First-principles data

a freestanding (101)-oriented tetragonal HfO2 (P42/nmc) thin film with a thickness of 6 cation layers (indexed on a 3.6 × 3.6 × 5.2 Å cell, bare, doped with 1 N for O and 1 F for O per 45 Å² cell, dopants in the middle layers) was studied in r2SCAN on r2SCAN+rVV10 geometries (remark: not checked against measurements; the doped film is only metastable), where its solution energy (taking up HF and NH3 and giving off H2O) equals 2.012 eV per N and its doping-induced change in vacuum-level offset (absolute value) equals 0.10 eV. a freestanding (101)-oriented tetragonal Hf0.5Zr0.5O2 (P42/nmc) thin film with a thickness of 6 cation layers (indexed on a 3.6 × 3.6 × 5.2 Å cell, Hf and Zr in alternate planes, bare, doped with 2 N for O and 1 O vacancy per 45 Å² cell, dopants in the second cation layer) was studied in PBEsol on r2SCAN+rVV10 geometries (remark: not checked against measurements; the doped film is only metastable), where its energy of solution of nitrogen from NH3, releasing H2O equals 2.094 eV per N and its ΔE_vac(doped) − ΔE_vac(undoped) with ΔE_vac taken as dopant-side face minus far face equals -0.95 eV.